formula	system	method	remark	adsorption energy before reaction (negative if bound) [eV]
α-cristobalite SiO$_{2}$(101) surface with 4.9 single silanol groups/nm²	reaction O-GaEt(OH)* + H2O → O-Ga(OH)2* + C2H6 (co-reactant's ligand exchange; following O-H* + GaEt3 → O-GaEt2* + C2H6 and then O-GaEt2* + H2O → O-GaEt(OH)* + C2H6; the grafted Ga is bonded to one O and one OH of the surface), 1.63 nm² supercell	r²SCAN+rVV10	not checked against measurements; includes a rearrangement of the surface	-1.02